DFT results

| formula | symmetry | case | theory | remark | result |
|---|---|---|---|---|---|
| (0 0 1) In₂IrLa surface | Cmcm | 8.1 Å slab | r2SCAN-L | doubtful: it includes the strain energy of another functional's geometry | specific surface energy 1.0 J/m2 |
| IrBr3 | C2/m | - | RS-DDH+SOC | - | calculated bandgap energy 3.0 eV |
| AgAl5 | P3m1 | - | rev-vdW-DF2 | - | density of electronic states g(E) within roughly 0.4 eV on either side of the Fermi level 0.370 states/eV per atom |
| BiCs₂Na₂SbTl₂ | Pm | - | PET-MAD-S 1.6 (machine-learned potential) | - | atomic volume 40 Å^3/atom |
| (0001) Cu₂Ni₂Ru surface | R3̄m | 10.2 Å slab | r2SCAN+rVV10 | - | specific surface energy 1.9 J/m2 |
| HfO₈SiSn₂ | Immm | - | ωB97X | - | calculated largest gap near EF 9.213 eV; calculated electronic gap between occupied and empty levels 9.213 eV |
| Sr2Sb2Te | I4/mmm | - | r2SCAN+SOC | doubtful | density of electronic states g(E) within roughly 0.2 eV on either side of the Fermi level 0.107 states/eV per atom |
| ordered Sn₀.₁₂₅Ge₀.₈₇₅Se | Pm | neutral Ge vacancy (site 1 of 7), 32-atom supercell, referenced to the pure elements | rVV10 | doubtful: the cells may differ in a second way, such as a distortion that only some of them made, so their differences needn't come from the stated change | E_form 1.4 eV |
| (1 0 0) Pt₂RhZn surface | I4/mmm | 7.7 Å slab | DFT-HSE06 | doubtful: it includes the strain energy of another functional's geometry | specific surface energy 2.0 J/m2 |
| AlCoHfRu | F4̄3m | - | DFT-PBEsol | - | shear modulus (VRH average) 108.0 GPa; Hill-averaged Young's modulus 275.3 GPa; elastic constant C11 357.1 GPa; elastic constant C12 126.9 GPa; elastic constant C44 103.5 GPa; Poisson's ratio (Voigt–Reuss–Hill average) 0.275 |
| Sr3AuIn3Ge2 | P31m | neutral Ge vacancy, 27-atom cell, from the pure elements | DFT-r2SCAN | doubtful: it includes the strain energy of another functional's geometry | E_form 1.1 eV |
| ordered Ga₀.₄Al₀.₆ | R3̄m | Zn-for-Al substitution (next to 6 Al and 6 Ga), 1-in-21 replacement | DFT-r2SCAN | - | a 2.892 Å; c 33.89 Å; mean dopant-site bond length (CN = 12) 2.846 Å; change in average atomic volume -0.131 % |
| GeO₈P₂Pb | C2/c | neutral Ge vacancy, 48-site supercell | DFT-r2SCAN | - | mean outward NN displacement Δr around the defect 0.247 Å; maximum host-atom displacement 0.517 Å |
| Pt7Sn3 | C2/m | (100) surface, 7.6 Å film | N12 | - | density of electronic states g(E) within roughly 0.2 eV on either side of the Fermi level 0.494 states/eV per atom |
| FeNi₂ | Cmcm | - | HISS | - | calculated bandgap energy 0.0 eV |
| (1 1 0) CaLa₂Mg surface | P4/mmm | 8.5 Å slab | DFT-PBEsol | - | WF 2.9 eV |
| Ag₂CuSe₄Sn | I4̄2m | neutral Ag on the Sn site, 32-site supercell | DFT-r2SCAN | - | mean outward NN displacement Δr around the defect -0.016 Å; maximum host-atom displacement 0.100 Å |
| C₆Cr₂₃ | Fm3̄m | Si-for-C substitution, 1-in-6 replacement | DFT-r2SCAN | - | substitutional energy 1.9 eV |
| ordered LaGa₀.₈Al₀.₂ | P4/mmm | - | HISS | - | density of electronic states g(E) within roughly 0.2 eV on either side of the Fermi level 0.306 states/eV per atom |
| (1 0 0) zircon-type HoO₄V surface | - | 7.1 Å slab | PBEsol+U+SOC | - | conduction band minimum below the vacuum level 4.1 eV |
| (1 0 0) Fe₂GeMnN surface | I4/mcm | 7.7 Å slab | vdW-DF2 | not the ground state | WF 4.5 eV |
| C₃Ge₄Si₅ | P3m1 | Bi-for-Ge substitution (site 1 of 4), 1-in-12 replacement | DFT-r2SCAN | - | a 3.567 Å; c 17.94 Å; mean dopant-site bond length (CN = 3) 2.606 Å; change in average atomic volume 3.520 % |
| (0 1 0) GeO₄Rh surface | Cmmm | 12.6 Å slab | vdW-DF3-opt1 | - | density of electronic states g(E) within roughly 0.2 eV on either side of the Fermi level 0.506 states/eV per atom |
| (112̄0) Cl₆InRbSn surface | P312 | 7.0 Å slab | PET-OMAD-S (machine-learned potential) | - | specific surface energy 0.1 J/m2 |
| As₄Ga₅InP₂ | Pmm2 | Hg-for-Ga substitution (site 1 of 5), 1-in-10 replacement | DFT-r2SCAN | - | substitutional energy 1.9 eV |
| (1 1 0) AuBiSr₂ surface | Fm3̄m | 13.9 Å slab | DFT-HSE06 | - | conduction band minimum below the vacuum level 2.9 eV |
| AgAu₂Cu₂In₄Pd₃ | P3m1 | - | AM05 | - | density of electronic states g(E) within roughly 0.4 eV on either side of the Fermi level 0.319 states/eV per atom |
| (0 1 0) BRu surface | Immm | 12.3 Å slab | vdW-DF3-opt2 | - | density of electronic states g(E) within roughly 0.2 eV on either side of the Fermi level 0.502 states/eV per atom |
| (0 1 0) GaO surface | Immm | 9.9 Å slab | DFT-PBEsol | - | specific surface energy 0.6 J/m2 |
| CaO₄Sn₂ | Imma | - | DFT-HSE06 | - | calculated largest gap near EF 2.476 eV; calculated electronic gap between occupied and empty levels 2.476 eV |
| As₄Nb₅ | I4/m | Ta-for-Nb substitution (12-fold site), 1-in-15 replacement | DFT-r2SCAN | - | density of electronic states g(E) within roughly 0.4 eV on either side of the Fermi level 0.402 states/eV per atom |
| face-centered cubic Au | - | W at a substitutional site, 1-in-27 replacement | DFT-r2SCAN | - | a 4.120 Å; mean dopant-site bond length (CN = 12) 2.872 Å; change in average atomic volume -0.231 % |